Task: estimate the r²SCAN with a full core hole result for an O atom (of a hydroxyl; neighbours Ga at 1.87 Å (which has 4 O), In at 2.14 Å (6 O); H at 1.022 Å; 1.02 Å from the defect) at interstitial H (charge +1; as a hydroxyl; nearest metals Ga at 2.3 Å, Zn at 2.5 Å, Zn at 2.7 Å, In at 2.8 Å and In at 3.5 Å) in amorphous InGaZnO4 cooled from the melt at 270 K/ps (convolved with a 1 eV broadening function, energies calibrated on the observed peak of ZnO) (remark: such values missed their lab check; a learned potential made the glass; includes a lasting rearrangement of the glass).
Answer: leading-edge position of the O K-edge XAS at σ_abs = 0.25 Mb 533.26 eV, O K-edge absorption centroid position in the 528–548 eV window 539.71 eV, E_peak (O K-edge XAS, peak 1 of 4) 534.6 eV, photon energy of O K-edge absorption peak 2 of 4 540.4 eV, hν at O K-edge XAS peak 3 of 4 544.1 eV and O K-edge XANES peak energy (peak 4 of 4) 546.7 eV